Calculated properties

Formula	Symmetry	System	Theory	Remark	Result
Li2VSe2	I222	-	r²SCAN	doubtful: it includes the strain energy of another functional's geometry	relative energy vs. the P-4m2 ordering with 67% heteroatomic pairs 4.457 meV atom⁻¹
AgCu7O4	P2/m	-	MACE-MPA-0+D3(BJ) (machine-learned potential)	-	formation energy -0.38 eV/atom
In2GaAlP4	R3m	-1.2% uniaxial strain along [11-20]	GFN1-xTB (tight binding)	-	average volume per atom 23.8 Å3/atom
ordered InAs0.6Sb0.4	R3m	-	MACE-MPA-0+D3(BJ) (machine-learned potential)	-	average volume per atom 31.1 Å3/atom
AgCu5Al2	R-3m	-	PET-OMat-S (machine-learned potential)	-	Voigt–Reuss–Hill shear modulus 30.77 GPa; Young's modulus (Voigt–Reuss–Hill average) 85.31 GPa; stiffness matrix element C11 212.1 GPa; stiffness matrix element C12 91.89 GPa; stiffness matrix element C13 74.14 GPa; stiffness matrix element C33 218.5 GPa
AuBiTe2	P3m1	-	WC	-	calculated energy gap 0.00 eV
Co2PtNi	Cmmm	-	EAM (force field)	-	frequency of the lowest Γ-point optical mode (negative values denote imaginary frequencies) 98.88 cm-1
Ca3Co3B4O12	R3	-	r²SCAN	-	largest local spin magnetic moment μ_spin 2.650 μ_B